First-principles data

Within r²SCAN, a (110)-oriented tetragonal CuZn2GaTe4 surface (space group I-42m) is found to have a surface energy per unit area of 0.34 J/m².